Computed values

cobalt disilicide (Fm-3m), fluorite-type structure, under a constant hydrostatic pressure of 8 GPa, in shear on (001) along [110], other stresses relaxed, stress and strain counted from the hydrostatic state / r²SCAN (remark: past the first instability in r2SCAN) / shortest Si-Si distance (among the unstrained crystal's neighbours, at the highest stress): 2.37 Å / longest Si-Si distance (among the unstrained crystal's neighbours, at the highest stress): 3.04 Å / shortest Co-Si distance (among the unstrained crystal's neighbours, at the highest stress): 2.16 Å / longest Co-Si distance (among the unstrained crystal's neighbours, at the highest stress): 2.61 Å
symmetric tilt grain boundary (116)[1-10] of C11b-type WSi<sub>2</sub> / r²SCAN / shortest Si-Si distance: 2.44 Å / shortest Si-W distance: 2.50 Å / shortest W-W distance: 2.70 Å
the Σ77 (645)[11-2] symmetric tilt grain boundary in diamond-cubic Si / r²SCAN (remark: may depend on the cell's size) / shortest Si-Si distance: 2.26 Å
(210) twin boundary of C54-structured TiSi<sub>2</sub>, with a the shortest axis and c the longest / r²SCAN / shortest Si-Si distance: 2.41 Å / shortest Si-Ti distance: 2.45 Å / shortest Ti-Ti distance: 2.89 Å
silicon carbide (F-43m), Si substituting for C at an intrinsic stacking fault (ISF) on (111), charge 0 / r²SCAN (VASP) / shortest Si-Si distance (on the site nearest the fault plane): 2.146 Å / displacement of Si off its site (on the site nearest the fault plane): 0.01 Å / shortest Si-Si distance (far from the fault): 2.145 Å / displacement of Si off its site (far from the fault): 0.00 Å / relaxation volume (far from the fault): 15.8 Å³